DFT results

When Zn3Ge5Re4O6N10 [R3m] is calculated with DFT-r2SCAN, the shear modulus μ is 126 GPa and the modulus of elasticity in tension is 325 GPa.

We ran DFT-r2SCAN on the (100) surface of SnV2O7 [No. 205] and found that its ionization energy is 8.7 eV.

We ran DFT-r2SCAN on LGS [No. 143] and found that its bulk modulus K is 96 GPa.

We ran DFT-r2SCAN on lanthanum sesquioxide [No. 186] and found that its net spin moment is 0.0 μB/atom.

We ran DFT-r2SCAN on ZrCu2P2 [No. 62] and found that its density is 6.14 g/cm3, its energy relative to the most stable decomposition products is 158 meV atom⁻¹, its energy of cohesion is 4.67 eV/atom and its D(E_F) is 0.09 per eV per atom.

When Rb2CuTaSe4 [Fddd] is calculated with r²SCAN+rVV10, the density is 5.03 g/cm3, the energy relative to the most stable decomposition products is 8 meV atom⁻¹ and the energy of cohesion is 4.22 eV/atom.

When V9Mn8Fe2 [No. 146] is calculated with DFT-r2SCAN, the mean atomic volume is 13 Å³/atom.

We ran DFT-r2SCAN on the (211) surface of KTaP2 [I-42d] (remark: perhaps lowered by a distortion) and found that its E_surf is 0.6 J/m2.